Computed values

CHC(O)CCO adsorbed on Ir(100); rev-vdW-DF2; shortest bond from adsorbate C to surface Ir 2.04 Å; C-H bond length within the adsorbate 1.10 Å; longest C-C bond length within the adsorbate 1.52 Å; longest C-O bond length within the adsorbate 1.21 Å